Simulation summary

aqueous cleavage of the Si-H bond of Si-H at a corner of a ten-atom cage cut from silicon and capped with H, as on a (111) face (a cluster model of silicon) by water (helped by NH3), 3 further explicit waters, etchant at 1 mol/L, associative path; r2SCAN-D4/SMD//B3LYP-D4 (remark: this method missed its lab check); ΔG‡(25 °C, largest rise from reactants or any earlier minimum): 104.7 kJ/mol; log10 k (Eyring, per bond, k in s⁻¹, 25 °C, 1 M etchant): -5.5